Simulation summary

With r²SCAN+rVV10, we obtain for a Li<sub>2</sub>SnSiS<sub>4</sub>(110) slab (#121) (remark: a learned potential puts a cut that couldn't be used 0.06 J/m² lower; the crystal distorts in a learned potential) a semilocal electron affinity of 3.28 eV and a semilocal ionisation energy of 5.43 eV.
Calculations on sodalite-type Ca<sub>4</sub>Al<sub>6</sub>O<sub>13</sub> with HSE06 yield a calculated band gap of 5.6 eV.
Calculations on lautite (CuAsS) with r²SCAN yield a magnetic moment of 0.0 μB per atom.
Calculations on an Al<sub>2</sub>CO(01-12) slab (#166) with r²SCAN yield a surface energy of 1.6 J/m².
With a search for surface states (r²SCAN+rVV10), we obtain for Tl₂HgSnTe₄ (I-42m) (remark: may differ on a face or cut of like energy; a narrow gap among heavy atoms, without spin-orbit coupling) a calculated reach of empty surface states into the gap of 0.00 eV, a calculated reach of filled surface states into the gap of 0.00 eV and a calculated part of the gap that surface states fill of 0.00 eV.
With RPBE, we obtain for the (100) surface of Cd3ZnS4 (P-43m) an adsorption energy of H by RPBE of 0.83 eV.
With DD-RSH-CAM with spin-orbit coupling, we obtain for NaGaP (#12) a calculated band gap of 1.3 eV.
Calculations on Heusler Ru<sub>2</sub>TiSn with HSE06 yield a calculated least direct gap of 0.72 eV and a calculated band gap with spin-orbit coupling of 0.65 eV.